formula  space group  system  functional  remark  result
wurtzite GaN  -  Ca–Si defect pair (CaGa–SiGa), net spin 1 μB at charge +1 and 0 μB at charge 0  HSE  -  mass-weighted displacement ΔQ between the charge states (+1/0) 1.90 amu^½ Å; largest displacement of an atom between the charge states (+1/0) 0.14 Å
surface reaction AlCl3(a) → AlCl2(a) + Cl(a) on the Al termination of Al3Ti(110) in the presence of 17.1 preadsorbed Al atoms per nm²  -  lateral cell area: 1.4 nm²  rev-vdW-DF2  this method missed its lab check on clean surfaces' barriers  energy of the transition state relative to the gas-phase reactant -1.11 eV; energy of the transition state less that on the clean surface, both relative to the gas 0.71 eV
lithium- and titanium-codoped wurtzite GaN, with 8.33% and 16.7% of cation sites occupied, respectively  -  stress-free, one quasi-random Ga36Ti8Li4N48 cell  HSE  not checked against measurements  static permittivity perpendicular to c (at fixed strain) 10.75; static permittivity along c (at fixed strain) 12.18
amorphous ternary oxide containing indium and gallium in a mole ratio of 1 to 5  -  O atom (bonded to 3 Ga; 3.13 Å from the defect) at an O vacancy holding one H (charge -1; as H on metal; the missing O was bonded to 3 Ga; nearest metals Ga at 1.8 Å, Ga at 1.8 Å, Ga at 2.6 Å, Ga at 3.4 Å and Ga at 3.5 Å)  HSE06 on r2SCAN geometries  such values missed their lab check; a learned potential made the glass; metals trap two of the electrons, and in HSE06 such forms are almost never as stable as charge +1; includes a lasting rearrangement of the glass  quadrupole coupling C_Q of ¹⁷O 6.48 MHz
single Al atom on free-standing ML 1H-MoS$_2$ with a pair of nearest-neighbour vacant S columns  -  -  HSE06+rVV10 on r2SCAN+rVV10 geometries  the same calculation in r2SCAN+rVV10 missed its lab check; at its deepest site the atom has taken the place of one Mo, which it pushed off  binding energy (at its deepest site, against the free atom, positive if bound) 3.62 eV; energy relative to an adatom on the pristine sheet (at its deepest site) -1.93 eV
gaseous ZrCpH  -  name: (cyclopentadienyl)hydridozirconium  binary-encounter-Bethe (BEB) theory on G0W0 levels//ωB97X-D3(BJ)  not checked against measurements  electron-impact ionization rate coefficient (Maxwellian electrons, kT = 2 eV) 2.2e-15 m³/s; electron-impact ionization rate coefficient (Maxwellian electrons, kT = 3 eV) 1e-14 m³/s; electron-impact ionization rate coefficient (Maxwellian electrons, kT = 5 eV) 4.4e-14 m³/s; electron-impact ionization rate coefficient (Maxwellian electrons, kT = 10 eV) 1.7e-13 m³/s
reaction AlCl3* → AlCl2* + Cl* on Al-terminated RuAl(100) precovered with 2.5 Me-amd per nm²  -  1.61 nm² cell, Me-amd: N,N'-dimethylacetamidinate  r2SCAN+rVV10//rev-vdW-DF2  the same calculation in rev-vdW-DF2 missed its lab check on clean surfaces' barriers; the barrier may be too high, as the path starts above the reactants' lowest state; the saddle has no imaginary mode on a rigid slab  energy of the transition state relative to the gas-phase reactant -2.00 eV
rutile (TiO$_2$)  -  Ir-for-Ti substitution (IrTi), charge +3, spin 1, about D2h symmetry, nucleus: O with 3 Ti at 1.94 to 2.00 Å, 4.56 Å from the atom with the most spin, mean of 8 alike  r2SCAN on HSE06 geometries  the ground state is unsure  net spin on the atom (in its Voronoi cell) 0.005 electrons
cubic Y$_2$O$_3$  Ia$\bar{3}$  Al–N defect pair (AlY–NO), charge 0, spin 1/2, on the Y site with 6 O at a mean 2.28 Å, about C1 symmetry, nucleus: Y with 5 O at 2.23 to 2.34 Å and 1 N at 2.46 Å, 2.46 Å from the atom with the most spin  HSE  the isotropic part lacks core polarization  isotropic ⁸⁹Y hyperfine coupling a 6.09 MHz; axial ⁸⁹Y hyperfine coupling b (A∥ = a + 2b) -0.27 MHz
an O vacancy near the interface of orthorhombic Hf0.5Zr0.5O2(100) on amorphous Al2O3  -  2.1 Å into the orthorhombic Hf0.5Zr0.5O2 from interface 2, at a site bonded to 1 Hf + 2 Zr  HSE  one site in one model; this method missed its lab check  vertical level above valence band of orthorhombic Hf0.5Zr0.5O2 (charge +1 to 0) 4.90 eV; relaxation energy after the vertical transition (charge +1 to 0) 0.97 eV; vertical level above valence band of orthorhombic Hf0.5Zr0.5O2 (charge 0 to +1) 2.95 eV; relaxation energy after the vertical transition (charge 0 to +1) 0.98 eV; mass-weighted displacement ΔQ between the charge states (+1/0) 2.9 amu^½ Å
a-SiO$_2$ with 4.1 OH/nm²  -  etch step (*O)2Si(OH)2 + H2O(g) → (*O)Si(OH)3 + *OH (H2O breaking the Si-O back bond), at a site where one Si atom starts bonded to O at 1.60, O at 1.63, O at 1.64, O at 1.64 Å, 1.45 nm² cell  ωB97M-V//r2SCAN+rVV10  not checked against measurements; one patch of a glass that a learned potential made; one site of one small amorphous model; the surface is metastable, as it has a lower form  reaction energy (from the separated reactants to the product) -0.28 eV; reaction energy (from the separated reactants to the product, at the best site found) -0.44 eV
trigonal V$_2$N  P$\bar{3}$1m  F$_\text{i}$ migration, at the highest saddle for diffusion within the (001) plane, F next to 6 V and 2 N  r²SCAN  -  shortest F-V distance 2.00 Å; shortest F-N distance 2.38 Å; distance of F from the nearest ideal V site 1.68 Å; length of F's hop 1.05 Å
V2AlC  P63/mmc  Zr on Al's site  r²SCAN  -  magnetic moment of Zr 0 μB; relaxation volume 8.1 Å³; shortest Zr-V distance 2.78 Å; shortest Zr-Al distance 2.92 Å
bare Ge(100), with buckled dimers (p(2×2))  -  C atom (bonded to 3 H and C; one of 2 alike) of intact adsorbed iPrOH, coverage 0.78 per nm²  HSE06 ΔSCF on r2SCAN+rVV10 geometries  not checked against measurements  core-level C 1s binding-energy shift (relative to C bonded to 3 H and C in gaseous iPrOH, a mean over 2 such atoms) -0.86 eV
GaAlAs$_2$ (P-4m2) doped with beryllium to 3.4×10²⁰ cm⁻³ (3.12% of the aluminum sites)  -  ordered alloy, periodic array of neutral dopants, at the undoped r2SCAN lattice  r²SCAN  not checked against measurements  mean linear lattice strain if the cell were freed -0.136 %; lattice strain along c if the cell were freed -0.121 %; lattice strain perpendicular to c if the cell were freed -0.143 %; linear lattice strain per dopant density -3.96 Å³; calculated change in the band gap from the dopants' lattice strain alone 0.013 eV
oxygen-vacancy–fluorine complex near the interface of a-SiO$_2$-capped β-Ga$_2$O$_3$($\bar{2}$01)  -  1.0 Å into the β-Ga2O3 from interface 1  HSE  one site in one model; not checked against measurements  binding energy (positive if bound) relative to interstitial F 6.3 Å into the β-Ga2O3 (Fermi level at the VBM of β-Ga2O3) 4.23 eV; binding energy (positive if bound) relative to interstitial F 6.3 Å into the β-Ga2O3 (Fermi level at mid-gap of β-Ga2O3) 4.23 eV; binding energy (positive if bound) relative to interstitial F 6.3 Å into the β-Ga2O3 (Fermi level at the CBM of β-Ga2O3) 0.81 eV